DFT results

gas-phase reaction AlH2(NEtMe) → AlH(NEtMe) + H; a collision-limit estimate on PBE0-D3(BJ) (remark: not checked against measurements); upper-limit estimate of log10(k∞ / s⁻¹) at T = 200 °C: -20.8; upper-limit estimate of log10(k∞ / s⁻¹) at T = 300 °C: -14.3; upper-limit estimate of log10(k∞ / s⁻¹) at T = 400 °C: -9.8
gas-phase reaction AlF3(AsH3) → AlF3 + AsH3; a collision-limit estimate on ωB97M-V//PBE0-D3(BJ) (remark: not checked against measurements); upper-limit estimate of log10(k∞ / s⁻¹) at T = 200 °C: 9.6; upper-limit estimate of log10(k∞ / s⁻¹) at T = 300 °C: 10.8; upper-limit estimate of log10(k∞ / s⁻¹) at T = 400 °C: 11.7